Calculated properties

HSE06 gives the (Si_Ge + N_Ge) complex in Ge (at the measured lattice, charge 0, spin 1/2, about Cs symmetry, nucleus: Ge with 4 Ge at 2.45 Å, 6.17 Å from the atom with the most spin, mean of 2 alike) (remark: the isotropic part lacks core polarization) an isotropic component of the germanium-73 hyperfine tensor of -7.92 MHz and a ⁷³Ge axial hyperfine parameter b (defined by A∥ = a + 2b) of -1.09 MHz.